DFT results

[DFT (PBEsol)] (11-20) In4PAsSb2 surface (P3m1, #156), 8.8 Å thick layer: calculated band gap = 1.0 eV
[hybrid DFT (HSE06)] (100) YPd3Au4 surface (Immm, #71), 5.9 Å thick layer: calculated band gap = 0.0 eV
[DFT (PBEsol)] MnNiGe (Pnma), (001) surface, 10.5 Å film: calculated band gap = 0.0 eV
[DFT (r2SCAN)] (11-20) RhPtCu2 surface (R3m, #160), 6.6 Å thick layer: calculated band gap = 0.0 eV